DFT results

r²SCAN predicts that Pd2ThGe2 [I4/mmm, no. 139] has a ρ_calc of 10.35 g/cc, an energy above the convex hull of competing phases of -49 meV per atom, a cohesive energy (E_coh) of 5.22 eV per atom and a DOS(EF) of 0.42 per eV per atom.